Computed values

Crystal & Symmetry & Case & Method & Ionization potential [eV] \\
\hline
MgZn$_2$SSe$_2$ & P3m1, no. 156 & (11-20) face, 4.0 Å slab & DFT (PBEsol) & 5.97 \\